Calculated properties

Compound, Symmetry, Functional, net magnetic moment μ [μ_B/atom]
intermetallic PuZnGa, Imma, HSE06, 1.84